crystal & system & functional & remark & result \\
\hline
CH2 adsorbed on Al/Rh-terminated RhAl(110) & - & rev-vdW-DF2 & - & Bader net charge Q$_{ads}$ -0.62 e; adsorbate-induced work function change, one adsorbate per 1.01 nm² -0.17 eV; highest harmonic vibrational frequency of the adsorbate 3029 cm⁻¹ \\
CH3CC adsorbed on Si-terminated hexagonal MoSi2(10-11) & - & rev-vdW-DF2 & - & Bader net charge Q$_{ads}$ -2.23 e; adsorbate-induced work function change, one adsorbate per 1.07 nm² -0.28 eV; highest harmonic vibrational frequency of the adsorbate 2997 cm⁻¹ \\
WOF$_4$ on hydroxylated α-Al$_2$O$_3$(0001) with 15.3 bridging OH per nm² & non-dissociative adsorption, θ = 0.73 nm⁻² & r²SCAN+rVV10 & - & sum of the net atomic Bader charges over the adsorbate -0.13 e; vacuum level shift upon adsorption 0.82 eV \\
NH$_2$ adsorbed on the N/Ti-terminated TiN(100) surface & - & rev-vdW-DF2 & - & Bader net charge Q$_{ads}$ -0.53 e; adsorbate-induced work function change, one adsorbate per 1.07 nm² 0.06 eV; highest harmonic vibrational frequency of the adsorbate 3499 cm⁻¹ \\
Hf(HBr)(NH)Br$_3$ adsorbed on the Hf/N-terminated HfN(100) surface & - & rev-vdW-DF2 & the program warned about an electronic state & Bader net charge Q$_{ads}$ -1.13 e; adsorbate-induced work function change, one adsorbate per 1.03 nm² 0.29 eV; highest harmonic vibrational frequency of the adsorbate 3423 cm⁻¹ \\
ZnEt2 adsorbed on bare cubic TaN(100), distorted & non-dissociative adsorption, θ = 0.65 nm⁻² & r²SCAN+rVV10 & the thin slab distorts; the surface is metastable, as it has a lower form & sum of the net atomic Bader charges over the adsorbate -0.09 e; change in work function on adsorption (ΔΦ) -0.30 eV \\
HNMe2 adsorbed on a free monolayer of h-BN & non-dissociative adsorption, θ = 0.74 nm⁻² & r²SCAN+rVV10 & - & sum of the net atomic Bader charges over the adsorbate 0.02 e; vacuum level shift upon adsorption -0.33 eV \\
AlN(0001) with NH$_2$ on three of every four top Al atoms and NH$_3$ on the fourth, with adsorbed ZrCl$_4$ & non-dissociative adsorption, θ = 1.00 nm⁻² & r²SCAN+rVV10 & the slab has an unscreened polarization field & sum of the net atomic Bader charges over the adsorbate -0.25 e; vacuum level shift upon adsorption 2.80 eV \\
SiH(NMe2)3 adsorbed on bare Si(100), with buckled dimers (p(2×2)) & non-dissociative adsorption, θ = 0.85 nm⁻² & r²SCAN+rVV10 & at best metastable, as a reacted form is lower in r2SCAN+rVV10 & sum of the net atomic Bader charges over the adsorbate -0.10 e; vacuum level shift upon adsorption -2.18 eV \\
cyclo[CCCH2CH2CCCH2CH] adsorbed on Ir(211) & - & rev-vdW-DF2 & - & Bader net charge Q$_{ads}$ -0.65 e; adsorbate-induced work function change, one adsorbate per 1.09 nm² -0.79 eV; highest harmonic vibrational frequency of the adsorbate 2991 cm⁻¹ \\
Ru(PhEt)(chd) adsorbed on Ru(0001) precovered with 0.6 PhEt per nm² & 1.59 nm² cell, PhEt: ethylbenzene, chd: 1,3-cyclohexadiene & rev-vdW-DF2 & - & Bader net charge Q$_{ads}$ -0.18 e; ΔΦ$_{ads}$ -0.78 eV; highest harmonic vibrational frequency of the adsorbate 3083 cm⁻¹ \\
CHF$_3$ on an initially clean TiO$_2$(101) surface, anatase polymorph & non-dissociative adsorption, θ = 0.86 nm⁻² & r²SCAN+rVV10 & - & sum of the net atomic Bader charges over the adsorbate -0.01 e; vacuum level shift upon adsorption 0.09 eV \\
AlMe3 adsorbed on a free monolayer of WS2 & non-dissociative adsorption, θ = 0.72 nm⁻² & r²SCAN+rVV10 & - & sum of the net atomic Bader charges over the adsorbate 0.01 e; vacuum level shift upon adsorption 0.22 eV \\
Mo(NH$_2$)I adsorbed on the Mo/N-terminated (001) surface of β-Mo$_2$N & - & rev-vdW-DF2 & the program warned about an electronic state & Bader net charge Q$_{ads}$ -0.45 e; adsorbate-induced work function change, one adsorbate per 1.08 nm² -0.29 eV; highest harmonic vibrational frequency of the adsorbate 3403 cm⁻¹ \\
tBuCOOH adsorbed on bare α-MoO3(010) & coverage 0.77 per nm², intact & r²SCAN+rVV10 & - & sum of the net atomic Bader charges over the adsorbate 0.03 e; vacuum level shift upon adsorption -0.43 eV \\
HCl adsorbed on hydroxylated MgO(111), with 13.1 bridging OH per nm² & non-dissociative adsorption, θ = 1.09 nm⁻² & r²SCAN+rVV10 & at best metastable, as a reacted form is lower in r2SCAN+rVV10 & sum of the net atomic Bader charges over the adsorbate 0.00 e; vacuum level shift upon adsorption -0.41 eV \\